Calculated properties

1. tetragonal MgZn3Te4 (#121), temperature: 900, bands: hse06, doping: 19: r2SCAN's bands fitted to HSE06's (with spin-orbit coupling) HSE06+SOC band gap of the bands used (negative for band overlap) 2.11 eV
2. tetragonal Ti5Tc3 (#123): r2SCAN mass per unit volume 7.09 g cm⁻³, E_compound − E_competing phases 3 meV per atom, E_coh 5.71 eV atom⁻¹, N(EF) 0.68 per eV per atom
3. tetragonal LiHfON (#123): r2SCAN bulk modulus B 219 GPa
4. tetragonal CaGeTe2 (#123): HSE06 total magnetic moment per atom 0.0 μ_B/atom
5. orthorhombic Ca2CeO4 (#55): HSE06, with a core hole difference between the highest and lowest site-resolved oxygen 1s binding energies in HSE06 0.19 eV
6. hexagonal TiPdGe (#189): r2SCAN, intrinsic part, bands filled at 300 K collinear spin Hall conductivity from r2SCAN with spins parallel to the spin current 71 ħ/e S/cm, spin Hall conductivity (r2SCAN) 50 ħ/e S/cm
7. Sc3InSe6 (R3): r2SCAN mass per unit volume 4.87 g cm⁻³, E_compound − E_competing phases 59 meV per atom, E_coh 4.56 eV atom⁻¹
8. tetragonal ZnBeSe2 (#122): Boltzmann equation in the hybrid HSE06 coherence fraction κC/κL at 300 K (HSE06, BTE) 0.94 %, max/min LTC anisotropy at 300 K (DFT-HSE06 + BTE) 1.02, κL along the lowest-κ direction at 300 K (HSE06, BTE) 17.83 W/m·K, mean relative phonon linewidth at 300 K (BTE, HSE06) 0.53 %, κl,avg (HSE06, T = 300 K) 17.94 W/m·K
9. Sc6Se5 (C2/m): r2SCAN lowest principal value of ρe-ph at 300 K from r2SCAN with any correction for spin-orbit interaction 106.05 μΩ·cm
10. trigonal La2GdO3 (#164): r2SCAN (remark: without scattering by electrons or spins; metallic, and in good metals electrons carry most of the heat; the lattice part leaves out scattering by electrons, so may be too high) aa component of the lattice thermal conductivity tensor at 300 K (BTE with r2SCAN force constants) 27.36 W/m·K, lattice thermal conductivity along the b axis at 300 K (BTE, r2SCAN) 27.36 W/m·K, r2SCAN BTE lattice thermal conductivity along c at 300 K 21.93 W/m·K, isotopically pure average lattice thermal conductivity at 300 K (r2SCAN, BTE) 27.13 W/m·K, lattice thermal conductivity along the most conductive direction at 300 K (BTE, r2SCAN) 27.36 W/m·K
11. orthorhombic Sc2Si3 (#43): r2SCAN total magnetic moment per atom 0.0 μ_B/atom
12. MnFe4Ga (P-1), (10-2) surface: r2SCAN γ_surf 2.0 J/m^2